RaTiO₃ (P6₃/mmc, #194) was studied in HSE06 hybrid DFT (remark: without LO-TO splitting), where its highest-frequency Γ mode without LO–TO splitting equals 695 cm⁻¹.

β-cesium tin iodide was studied in r2SCAN+rVV10 with independent particles and HSE06's gap, at long wavelengths, where its long-wavelength birefringence in the independent-particle approximation equals 0.244 and its long-wavelength refractive index (IPA) equals 2.67.